Simulation summary

At the transition-state theory on RPBE//r²SCAN+rVV10 level, the reaction SiH4(g) → SiH3* + H* (dissociative adsorption) at neighbouring atoms of two dimers in one row (bare Si and bare Si) on clean silicon (001) surface with a 2×1 reconstruction (2.36 nm² supercell) (remark: r2SCAN+rVV10 missed its lab check on barriers; a state with two lone dangling bonds may have a lower, spin-polarized form) shows a log10 r (r in s⁻¹ per free site), from the gas phase at 1 Torr and 400 °C of -0.3, a log10 r (r in s⁻¹ per free site), from the gas phase at 1 Torr and 600 °C of 0.5, a log10 r (r in s⁻¹ per free site), from the gas phase at 1 Torr and 800 °C of 1.1 and a log10 r (r in s⁻¹ per free site), from the gas phase at 1 Torr and 1000 °C of 1.5.